Calculated properties

| formula | symmetry | case | functional | remark | result |
|---|---|---|---|---|---|
| AlN(10-10) passivated with one OH group on every outermost Al and one H atom on every outermost N | - | band of the bend of NH bonded to three Al (the lower in wavenumber of 2 such; 3 modes per cell) at the reacting site before the step O-H* + MoO2Cl2 → O-MoO2Cl* + HCl, cell covering 0.9 square nanometres | r²SCAN+rVV10 | not checked against measurements | infrared intensity (per cell, field normal to the surface) 4.4 km/mol |
| diffusion of the pair of substitutional Ge and a vacancy on Ni sites along the Σ5 (310)[001] symmetric tilt grain boundary in CsCl-type NiAl | - | - | r2SCAN | not checked against measurements | segregation energy from the same defect in bulk NiAl (negative if bound) -1.94 eV |
| gas-phase conversion of SiH2I2 to SiH2IN(CH3)2 via protonolysis by HN(CH3)2 with release of HI | - | - | CCSD(T)//ωB97X-D3(BJ) | - | reaction enthalpy at 298 K 2.4 kJ/mol |
| amorphous mixed oxide of indium, gallium and zinc in the atomic proportions 1:4:1 | - | O atom (neighbours Ga at 1.85 Å (which has 4 O), Zn at 2.01 Å (4 O), Zn at 2.07 Å (5 O); 3.06 Å from the defect) at an O vacancy holding one H (charge 0; as H on metal; the missing O was bonded to 1 In, 1 Ga and 1 Zn; nearest metals Zn at 2.3 Å, Ga at 2.4 Å, In at 2.6 Å, Ga at 2.9 Å and Zn at 3.1 Å) | HSE06 on r²SCAN geometries | not checked against measurements; a learned potential made the glass; this form is never the stable one in HSE06 | isotropic ¹⁷O hyperfine coupling -99.0 MHz; principal ¹⁷O hyperfine value (smallest in size) -80.0 MHz; principal ¹⁷O hyperfine value (middle in size) -80.0 MHz; principal ¹⁷O hyperfine value (largest in size) -137 MHz |
| diffusion of the pair of substitutional Zn and a vacancy on Si sites along the (131) twin boundary in C54 TiSi2 | - | cell setting with a < b < c | PBEsol | not checked against measurements | segregation energy from the same defect in bulk TiSi2 (negative if bound) -1.67 eV |
| amorphous-phase In2O3 | - | O atom (bonded to 3 In; 3.30 Å from the defect) at an O vacancy (charge 0; the missing O was bonded to 4 In; nearest metals In at 1.9 Å, In at 2.0 Å, In at 2.4 Å, In at 2.5 Å and In at 3.6 Å) | r2SCAN | not checked against measurements; a learned potential made the glass; it may ionize in a larger cell; with the core hole its sign may differ | initial-state O 1s binding-energy shift (relative to its element's mean in the defect-free film) 0.29 eV; initial-state O 1s binding-energy shift (relative to the same atom without the defect) 0.06 eV |
| wurtzite GaN | P63mc | complex formed by a hydrogen interstitial and a substitutional calcium impurity at the gallium site, charge +1, spin 1/2, about C1 symmetry, nucleus: Ca with 4 N at 2.20 to 2.28 Å, part of the defect, 2.28 Å from the atom with the most spin | r²SCAN on HSE06 geometries | - | quadrupole coupling eQVzz/h of ⁴³Ca -2.10 MHz; net spin on the atom (in its Voronoi cell) 0.033 electrons |
| low-quartz SiO2(0001), bare, siloxane-terminated | - | C atom (in C9H24HfN3; bonded to 2 H, N and C; one of 3 alike) of the adsorbed product of the step Hf(NEtMe)4 → Hf(NEtMe)3* + NEtMe*, surface coverage 0.70 nm⁻² | r²SCAN+rVV10 | the product may have lower forms | bond length C-H 1.10 Å; bond length C-N 1.46 Å; bond length C-C 1.53 Å; height above the adsorbate-free surface's top heavy atom 2.8 Å |
| Ir-doped stepped Rh(211) (one dopant atom on the Rh site 2.2 Å below the surface) | - | - | BEEF-vdW on rescaled rev-vdW-DF2 geometries | the same calculation in rev-vdW-DF2 missed its lab check on pure metals | substitution energy (Ir taken from solid Ir, Rh returned to solid Rh) -0.05 eV; segregation energy (from the like site 4.5 Å deep, negative if this site is favored) 0.01 eV |
| 2×1-reconstructed Si0.5Ge0.5(100) surface, one F per dimer atom | - | etch step (*Ge)GeF3 + H(g) → *Ge• + GeHF3(g) (H• breaking the last Ge-Ge back bond; once the site has reacted with 2 F2), simulation cell with a 1.22 nm² cross-section parallel to the surface | HSE06-D3(BJ)//r²SCAN+rVV10 with a ωB97M-V cluster correction | r2SCAN+rVV10 missed its lab check on barriers; its electronic state is in doubt; no saddle was found; one random arrangement of the alloy; semilocal DFT tends to lower or remove radicals' barriers | overall barrier (largest rise from any state to a later one, desorption included) 0.64 eV |
| amorphous mixed oxide of indium, gallium and zinc in the atomic proportions 2:3:1 | - | O atom (bonded to 2 In and 2 Ga; 3.27 Å from the defect) at an O vacancy (charge +2; the missing O was bonded to 1 In and 2 Ga; nearest metals Ga at 2.3 Å, Ga at 2.4 Å, In at 2.6 Å, Zn at 2.8 Å and Ga at 3.1 Å) | LAK on r²SCAN geometries | such values missed their lab check; a learned potential made the glass; includes a lasting rearrangement of the glass | quadrupole coupling C_Q of ¹⁷O 3.52 MHz |
| TaSi2 | P6222 | Re dissolved, chemical potentials bounded by the elemental phases or spontaneous vacancy formation, competing compounds not considered | r2SCAN | not checked against measurements | equilibrium activation energy of diffusion as an interstitial, from its most stable site (Ta-rich) 5.21 eV; equilibrium activation energy of diffusion as an interstitial, from its most stable site (Si-rich) 6.59 eV |
| Pd2Al3 | P-3m1 | unsupported (10-10) film with a thickness of 3 nm, made, 25-atomic-layer slab, Al termination on both surfaces, 300 K, current ∥ [0001] | PBEsol + non-self-consistent spin-orbit coupling on rescaled r²SCAN geometries | not checked against measurements | ballistic conductance per width (Fermi level shifted by -0.2 eV) 14.2 G₀/nm; ballistic conductance per width (Fermi level shifted by -0.1 eV) 13.2 G₀/nm; ballistic conductance per width (Fermi level shifted by +0.1 eV) 13.0 G₀/nm; ballistic conductance per width (Fermi level shifted by +0.2 eV) 13.2 G₀/nm |
| single adatom of Mo at a step of type A (square microfacet) on Al(111) | - | - | transition-state theory on PBEsol with r²SCAN+rVV10's prefactor | the same calculation in r2SCAN+rVV10 missed its lab check on barriers; a lower site may have been missed; the adatom is metastable, as it's lower once it enters or rearranges the surface; the prefactor is assumed, and may be tenfold off | rate per path of descending the step by exchange (25 °C) 2.1e+07 s⁻¹; rate per path of descending the step by exchange (100 °C) 2.4e+08 s⁻¹; rate per path of descending the step by exchange (250 °C) 3.8e+09 s⁻¹; rate per path of descending the step by exchange (400 °C) 1.8e+10 s⁻¹ |
| aqueous [Ru(C6H5O7)(H2O)3]⁻ | - | octahedral, singlet, ligand bound by 1 alcohol OH and 2 carboxyl O, protonated at coordinated alcohol O; ligand, in any protonation state: citrate | ωB97M-V/SMD//B3LYP-D4 with no outer waters | - | intrinsic atomic orbital charge on Ru 0.88 e; intrinsic atomic orbital charge on the citrate ligand -2.33 e; mean intrinsic atomic orbital charge per water ligand 0.15 e; intrinsic atomic orbital charge on the most positive H 0.433 e |
| Al(CH3)3* → Al(CH3)2* + CH3* on Al3Ti(110) with Al termination and a N(CH3)2 precoverage of 3.6 per nm² | - | 1.4 nm² of surface per periodic cell | harmonic transition-state theory on RPBE//rev-vdW-DF2 | the layer rearranges into a higher form than its reference, and a lower one may exist; the barrier may be far too high, as the top wasn't joined to the reactant; no saddle, as the path falls straight to the products; further bonds break past the saddle | log10 of the reaction probability per collision from the gas (300 °C, if the layer doesn't block it) -23.7 |
| O interstitial near the amorphous HfO2/amorphous Al2O3 interface | - | distance to interface 1 = 5.5 Å, in a-Al2O3, local coordination 1 Al + 1 O at q = +1, 3 Al at q = -2 | HSE06 | one site in one model; a metastable level; this method missed its lab check | transition level above valence band of amorphous HfO2 (0/-1) 1.77 eV; transition level below conduction band of amorphous HfO2 (0/-1) 3.78 eV; transition level above valence band of amorphous Al2O3 (0/-1) 1.71 eV; transition level below conduction band of amorphous Al2O3 (0/-1) 3.72 eV |
| gas-phase reaction Ru(cyclo[CHCHCHCHN])(EtCp) + Si(CH3)(OSiH3)3 → Ru(cyclo[CHCHCHCHN])(CH3) + Si(OSiH3)3(cyclo[C(CH2CH3)CHCHCHCH]) | - | second reactant: a molecular model of a methyl; surface modeled: a low-k organosilicate | ωB97M-V//ωB97X-D3(BJ) | not checked against measurements | reaction enthalpy at 298 K 366.5 kJ/mol; Gibbs energy of reaction at 100 °C and 1 bar 358.7 kJ/mol; Gibbs energy of reaction at 200 °C and 1 bar 356.8 kJ/mol; Gibbs energy of reaction at 300 °C and 1 bar 354.9 kJ/mol; Gibbs energy of reaction at 400 °C and 1 bar 353.0 kJ/mol |
| HfZrO4 | Pc | complex formed by a hydrogen interstitial and a substitutional tantalum impurity at the hafnium site, spin magnetic moments of 0 and 1 μB in charge states +2 and +1, respectively | HISS | one charge is never the lowest (negative U); the pair isn't bound at some charges; the host also self-traps holes; such values missed their lab check | emission width at 0 K (hole capture at charge +1) 0.58 eV |
| AuAl2 | Fm-3m | bromine interstitial, in equilibrium with HBr and H2 at 1 bar each, compound phases excluded | r2SCAN | not checked against measurements; the lowest interstitial has a host atom off its site, which may take a high barrier to reach; in the undisturbed crystal it would dissolve less, bind to vacancies much more strongly and perhaps move faster | log10 of the solubility in Br atoms per host atom (100 °C) -51.9; log10 of the solubility in Br atoms per host atom (400 °C) -30.6; log10 of the solubility in Br atoms per host atom (800 °C) -20.7 |
| bare β-Si3N4(0001) | - | C atom (in C4F5; bonded to F and 2 C, and to N of the surface) of reacted octafluorocyclobutane (split into C4F5 (on N and Si) and 3 × F (on Si)), coverage 0.67 per nm² | r²SCAN on r²SCAN+rVV10 geometries | the surface is metastable, as it has a lower form; other products may be lower | Bader charge of C (ground state) 1.09 e; Bader charge of C (with the core hole, counting its charge) 0.07 e; adsorbate's gain of Bader electrons with the core hole (which overstates the charge transfer) 0.71 |
| initially adsorbate-free Mo(110) slab with Br added at an areal density of 7.2 nm⁻² | - | recoil ejection of MoBr from the surface, MoBr kicked as a unit along the outward surface normal, shared ligands included, bound by 10 Mo-Mo, 1 Mo-Br and 2 Br-Mo bonds, Mo 2.07 Å below the topmost atom, 0.84 nm² supercell, T = 0 K, one 11.04 eV recoil trajectory | r²SCAN molecular dynamics | - | magnetic moment within the MoBr's atomic spheres (at 164.98 fs) 3.92 μB; magnetic moment within the MoBr's atomic spheres (at 207.86 fs) 3.99 μB; magnetic moment within the MoBr's atomic spheres (at 269.58 fs) 3.82 μB; magnetic moment within the MoBr's atomic spheres (at 364.18 fs) 3.91 μB |
| monoclinic HfO2 | - | complex formed by a hydrogen interstitial and a substitutional yttrium impurity at the hafnium site, spin magnetic moments of 1 and 0 μB in charge states -1 and -2, respectively, metastable in charge state -2 | HISS | one charge is never the lowest (negative U); the pair isn't bound at some charges | mass-weighted displacement ΔQ between the charge states (-1/-2) 2.43 amu^½ Å; largest displacement of an atom between the charge states (-1/-2) 0.13 Å |
| oxidative attack of aqueous HO2⁻ on the Si–Ge bond of the Si(GeH3)(OH)2–GeH3 cluster model of SiGe | - | 1 extra explicit H2O, 1 M etchant, multistep oxidation | PBE0-D3(BJ)/SMD//B3LYP-D4 | this method missed its lab check; with so few waters the separated reactants lie too high, so the etchant seems too reactive | Gibbs energy of the reactant complex relative to the separated reactants (25 °C) -16.0 kJ/mol; Gibbs energy of the first transition state relative to the separated reactants (Si-O forms, 25 °C) 19.2 kJ/mol; Gibbs energy of the intermediate relative to the separated reactants (adduct, 25 °C) -16.1 kJ/mol; Gibbs energy of the second transition state relative to the separated reactants (Ge-O forms, Si-Ge breaks, O-O breaks and H transfer, 25 °C) -5.8 kJ/mol; Gibbs energy of the product complex relative to the separated reactants (25 °C) -468.8 kJ/mol |
| gaseous MoBr2(CO)4 | - | name: dibromotetracarbonylmolybdenum | binary-encounter-Bethe (BEB) theory on Hartree-Fock orbitals with an ωB97M-V threshold | not checked against measurements | total electron-impact ionization cross section at 10 eV 0.396 Å²; total electron-impact ionization cross section at 12 eV 1.43 Å² |
| elementary step O3(ad) → O2(ad) + O(ad) on acac-modified Ir(111) (ligand density 1.9 nm⁻²) | - | 1.61 nm² cell, acac: acetylacetonate | harmonic transition-state theory on optB88-vdW//rev-vdW-DF2 | the same calculation in rev-vdW-DF2 missed its lab check on clean surfaces' barriers; an adsorbed state may be short-lived; no saddle was found on the path | log10 of the backward rate constant in s⁻¹ (300 °C, per site at unit coverages) -5.9 |
| second intermediate in the aqueous cleavage of the Zr-O bond of ZrF3-OSi(OH)3 (a cluster model of a silicate of Zr) by HCl | - | 3 further explicit waters, etchant at 1 mol/L, its parts already together, a path on which the metal first binds the new group; at this point: with the bond whole and a new group other than water on the metal | ωB97M-V/SMD//B3LYP-D4 | - | Zr-O Wiberg bond order (bond to the leaving group) 0.34; intrinsic atomic orbital charge on the central Zr 1.80 e; intrinsic atomic orbital charge on the leaving O -0.88 e; Zr-Cl Wiberg bond order (new bond) 0.64 |
| vitreous MgSiO3 | - | reaction Si-O + HCl → Si-Cl + H-O of one molecule with one Si-O bond, at one 1.62 Å bond selected for low product energy, attacked Si coordinated by 4 O, leaving O by 1 Si and 2 Mg, its other bonds at 93° and 145° to the breaking bond | r²SCAN+rVV10 | this method missed its lab check on reaction energies; a learned potential made the glass; other bonds change too; the search is unsure in glasses with a metal; the molecule splits at another bond first | reaction energy (from the free gas and the empty glass, negative if favourable) 0.15 eV |
| gas-phase dissociative electron attachment e⁻ + Se(NH2)(NEt2) → Se(NEt2) + NH2⁻ | - | - | CCSD(T)//ωB97X-D3(BJ) | not checked against measurements | thermochemical threshold energy at 0 K 1.48 eV |
| diamond cubic Si | Fd-3m | Te on Si's site next to interstitial O, charge +1, spin 1/2, about Cs symmetry, nucleus: Si with 4 Si at 2.35 to 2.36 Å, 5.75 Å from the atom with the most spin, mean of 2 alike, the higher in isotropic coupling's size of 2 such | r²SCAN on HSE06 geometries | probably depends on the cell's size | net spin on the atom (in its Voronoi cell) 0.007 electrons |
| a-InGaO (In:Ga = 1:5) | - | O atom (neighbours Ga at 1.96 Å (which has 4 O), Ga at 1.97 Å (4 O), In at 2.18 Å (5 O), In at 2.38 Å (6 O); 2.25 Å from the defect) at an O vacancy (charge +2; the missing O was bonded to 1 In and 2 Ga; nearest metals Ga at 2.1 Å, In at 2.3 Å, Ga at 3.1 Å, Ga at 3.5 Å and In at 3.6 Å), 1 eV line broadening, absolute energy scale set by the measured peak of ZnO | r²SCAN with a full core hole | not checked against measurements; a learned potential made the glass | peak cross-section of the O K-edge absorption (1st of 3 peaks) 2.08 Mb; peak cross-section of the O K-edge absorption (2nd of 3 peaks) 0.72 Mb; peak cross-section of the O K-edge absorption (3rd of 3 peaks) 0.54 Mb |
| fluorinated α-Al2O3(1-102), with 8.2 terminal F and 8.2 bridging F per nm² | - | band of the skeletal bend at Al bonded to three F and three O (mixed with the motion of the slab's own bonds; Al-F stretch of F bonded to three Al; 2 modes per cell), cell covering 1.2 square nanometres | r²SCAN+rVV10 | not checked against measurements; less sure, as it couples to atoms that were held | infrared intensity (per cell, field normal to the surface) 0.0 km/mol |